Calculated properties

When Cu2HgSiS4 (space group Pmn21) is calculated with r2SCAN+rVV10, the formation energy is -0.50 eV per atom. When MgCu₂SiTe₃S (space group Cm, monoclinic) is calculated with HSE, the formation energy is -0.50 eV per atom. When Cs₃CaCu₄S₈O₃₂ (space group P1, triclinic) is calculated with r2SCAN+U, the formation energy is -1.56 eV per atom. When CdC6O4N2H2 (space group P21/c) is calculated with r2SCAN+rVV10, the formation energy is -0.52 eV per atom. When SnMg₂SiAs₄ (space group I-4, tetragonal) is calculated with r2SCAN+rVV10, the formation energy is -0.40 eV per atom. When Fe₂(C₂O₄)(HPO₄)₂·2H₂O (space group P-1, triclinic) is calculated with r2SCAN+rVV10, the formation energy is -1.59 eV per atom. We ran rev-vdW-DF2 on Zn₁₁La₃ (space group Immm, orthorhombic) and found that its formation energy is -0.35 eV per atom. We ran r2SCAN+rVV10 on Ag3Sb4Te8 (space group C2/m) and found that its formation energy is -0.07 eV per atom. When fcc Pb is calculated with r²SCAN, the formation energy is 0.00 eV per atom. When Cd₄CsAs₃ (space group P4/mmm, tetragonal) is calculated with r2SCAN+rVV10, the formation energy is -0.36 eV per atom. We ran r²SCAN on WVCsO₆ (space group Imma, orthorhombic) and found that its formation energy is -2.44 eV per atom. When GaMn₇N (space group P4mm, tetragonal) is calculated with r²SCAN, the formation energy is -0.23 eV per atom.